Simulation summary

Calculations on Y3NbPd12 in P4/mmm with DFT (r2SCAN) yield a plasma energy ħω_p of 3.33 eV, an rms electron group velocity at EF of 6.44 ×10⁵ m/s, a resistivity–mean free path product (ρλ) of 29.8 ×10⁻¹⁶ Ω m², a minimum plasma energy ħω_p of 3.10 eV, a maximum Drude plasma frequency of 3.44 eV and a best-axis ρλ of 26.8 ×10⁻¹⁶ Ω m².